otherwise clean GaAs(001)-β2(2×4) surface, reaction C(CH3)3* → H* + CH2C(CH3)2(g) (β-hydride elimination; the group's β H atom goes to the As atom that bore the alkyl) at the two atoms of one dimer (As-C(CH3)3 and bare As), outermost-layer dimer, 2.55 nm² slab cell by HSE06-D3(BJ)//r²SCAN+rVV10 (remark: not checked against measurements; a higher saddle may lie on the way; a lower path may exist; other bonds change too; the saddle covers only part of the step; the surface rearranged as it relaxed) → forward reaction barrier, E_a,fwd 1.93 eV, barrier for the back reaction of the adsorbed products 0.69 eV
fluorinated monoclinic ZrO2(-111), with 18.0 F per nm², ligand transfer F* + AlCl(CH3)2 → Cl* + AlF(CH3)2, which hands Cl to a top Zr atom (originally bonded to 5 F and 3 O; already with 1 Cl in place of as many F), 1.33 nm² cell by RPBE//r²SCAN+rVV10 (remark: r2SCAN+rVV10 missed its lab check on barriers; a lower path may exist; the starting surface has a lower form; the surface is metastable, as it has a lower form) → ΔE‡ relative to the adsorbed state 0.97 eV, transition-state energy relative to the separated reactants 0.93 eV, E_TS − E_products(ads) 0.30 eV
monoclinic HfO₂(1̄11), bare, reaction InMe3 → InMe2* + Me* (dissociative adsorption), calculated in a cell of 1.31 square nanometers by rev-vdW-DF2//r²SCAN+rVV10 (remark: r2SCAN+rVV10 missed its lab check on barriers; the saddle may be that of another motion) → transition-state energy above the adsorbed reactants 0.20 eV, transition-state energy relative to the separated reactants -1.03 eV, E_a,rev 0.07 eV
otherwise bare Ge(001)-2×1 with one Ga atom paired with the first atom in its dimer, reaction H* + H* → H2(g) (recombinative desorption) at neighbouring atoms of two dimers in one row (Ge-H and Ge-H), cell cross-section 2.56 nm² parallel to the surface by rev-vdW-DF2//r²SCAN+rVV10 (remark: r2SCAN+rVV10 missed its lab check on barriers) → forward reaction barrier, E_a,fwd 1.29 eV, barrier for the back reaction of the adsorbed products 0.46 eV
bare Cu(111), reaction SiH3(NiPr2) → SiH3* + NiPr2* (dissociative adsorption), 0.88 nm² cell by RPBE//r²SCAN+rVV10 (remark: r2SCAN+rVV10 missed its lab check on barriers) → transition-state energy relative to the adsorbed state 1.31 eV, transition-state energy relative to the separated reactants 2.36 eV, E_a,rev 0.48 eV, E_a,overall (largest energy increase from any state to a later one) 2.36 eV
α-cristobalite SiO₂(101) with a single-silanol density of 4.9 nm⁻², reaction Mg-O-H* + ZnEt2 → Mg-O-ZnEt* + C2H6 (next cycle's ligand exchange; following O-H* + MgCp2 → O-Mg(C5H5)* + CpH and then O-Mg(C5H5)* + H2O → O-Mg(OH)* + CpH; the grafted Mg is bonded to two O and one OH of the surface), calculated in a cell of 1.63 square nanometers by HSE06-D3(BJ)//r²SCAN+rVV10 (remark: r2SCAN+rVV10 missed its lab check on barriers; other bonds change too; the starting surface has a lower form) → transition-state energy above the adsorbed reactants 0.25 eV, transition-state energy relative to the separated reactants -0.83 eV, transition-state energy relative to the adsorbed products 1.62 eV, largest energy rise from any state to any later state along the reaction coordinate, including product desorption 0.25 eV
adsorbate-free GaN(112̄0), reaction C3H8(g) → CH(CH3)2* + H* (dissociative adsorption; CH(CH3)2 goes to the Ga atom and H to the N atom) at two bonded surface atoms (bare Ga and bare N), calculated in a cell of 1.14 square nanometers by HSE06-D3(BJ)//r²SCAN+rVV10 (remark: r2SCAN+rVV10 missed its lab check on barriers; a lower path may exist) → transition-state energy above the adsorbed reactants 1.67 eV, transition-state energy relative to the separated reactants 1.11 eV, E_a,rev 2.06 eV, overall ΔE‡ (greatest rise from any state to any that follows it) 1.67 eV
H-terminated Ge(110) (one H per surface Ge atom), etch step (*Ge)(*GeH)2GeH → the surface without it + GeH2(g) (GeH2 leaving, with its neighbour's H), computational cell spanning 1.36 nm² in the surface plane by RPBE//r²SCAN+rVV10 (remark: r2SCAN+rVV10 missed its lab check on barriers; for the first to leave a perfect terrace; the products lie above the transition state; the saddle covers only part of the step) → kinetic barrier 2.31 eV, overall activation barrier including desorption (largest uphill energy difference from any state to a later one) 3.23 eV
otherwise clean Si(001)-2×1, strained by +1.5% in its plane, reaction SiH2* → SiH* + H* (decomposition of an adsorbed fragment; the group's H moves to a surface Si atom that is two bonds from its site) bridging the two atoms of one dimer (Si and Si), 2.44 nm² cell by r²SCAN+rVV10 (remark: this method missed its lab check on barriers; the path was followed in a higher electronic state) → forward reaction barrier, E_a,fwd 1.11 eV, E_a,rev 1.06 eV
α-Al₂O₃(0001) hydroxylated to 15.3 bridging OH/nm², reaction O-ZrCl3* + H2O → O-ZrCl2(OH)* + HCl (co-reactant's ligand exchange; following O-H* + ZrCl4 → O-ZrCl3* + HCl; the grafted Zr is bonded to one O and two OH of the surface), calculated in a cell of 1.37 square nanometers by r²SCAN+rVV10 (remark: this method missed its lab check on barriers) → transition-state energy above the adsorbed reactants 0.78 eV, transition-state energy relative to the separated reactants -0.02 eV, transition-state energy relative to the adsorbed products 0.15 eV, largest energy rise from any state to any later state along the reaction coordinate, including product desorption 1.20 eV
amorphous Zr₂Al₂O₇ network, reaction Zr-O + NH3 → Zr-NH2 + H-O of one molecule with one Zr-O bond, reaction at one typical 2.17 Å bond, where the attacked Zr has 7 O ligands and the departing O binds 1 Al and 2 Zr at 97° and 107° to that bond by rev-vdW-DF2 on r²SCAN+rVV10 geometries (remark: barely checked against measurements; a learned potential made the glass; other bonds change too; probably about 0.2 eV too low, to judge by coupled cluster on molecules; the search is unsure in glasses with a metal; includes the molecule's move from another atom, where it may react more easily; the attacked bond doesn't fully break) → activation energy E_a from the lowest-energy pre-reaction state at the bond 2.04 eV
(110) surface of AlAs, otherwise clean, reaction CH3* + H* → CH4(g) (recombinative desorption) at two bonded surface atoms (Al-CH3 and As-H), calculated in a cell of 1.36 square nanometers by RPBE//r²SCAN+rVV10 (remark: r2SCAN+rVV10 missed its lab check on barriers; a higher saddle may lie on the way) → barrier height ΔE‡ 1.31 eV, transition-state energy relative to the adsorbed products 1.59 eV
adsorbate-free W(110), reaction NMe2* + H* → HNMe2 (ligand's removal by adsorbed hydrogen; following HNMe2 → NMe2* + H*), cell cross-section 1.13 nm² parallel to the surface by r²SCAN+rVV10 (remark: not checked against measurements) → forward reaction barrier, E_a,fwd 1.74 eV, barrier for the back reaction of the adsorbed products 0.85 eV, overall barrier height, largest energy difference between any state and a later, higher one, counting desorption 2.45 eV
amorphous SiBCN with 8% H (modelled as Si28B24N54C8H10), reaction Si-N + CH3OH → Si-OCH3 + H-N of one molecule with one Si-N bond, at the bond with the lowest transition state found by rev-vdW-DF2 on r²SCAN+rVV10 geometries (remark: barely checked against measurements; the glass is a bond-switching model; this glass's gap and easiest reactions may be those of defects; probably about 0.2 eV too low, to judge by coupled cluster on molecules) → activation energy E_a from the lowest-energy pre-reaction state at the bond 0.45 eV
otherwise H-covered Ge(001)-2×1, reaction AsH3(g) → AsH2* + H* (dissociative adsorption; AsH2 goes to the Ge atom and H to the Sn atom) at the two atoms of one dimer (bare Ge and bare Sn), 2.56 nm² cell by rev-vdW-DF2//r²SCAN+rVV10 (remark: r2SCAN+rVV10 missed its lab check on barriers; a lower path may exist) → transition-state energy relative to the adsorbed state 0.83 eV, transition-state energy relative to the separated reactants 0.19 eV, E_a,rev 1.35 eV
AlN(0001) surface with hydrogen adatoms, reaction H2O(g) + H* → OH* + H2(g) (exchange with a surface group; the molecule's H atom bonds to the surface group's H atom, and the rest of the molecule stays on the surface) at a surface Al atom, 75% H coverage of the top-layer atoms, lateral cell area 1.00 nm² by HSE06-D3(BJ)//r²SCAN+rVV10 (remark: not checked against measurements; a higher saddle may lie on the way; the saddle covers only a later part of the step; the saddle may be that of another motion) → transition-state energy relative to the adsorbed state 0.53 eV, transition-state energy relative to the separated reactants -1.59 eV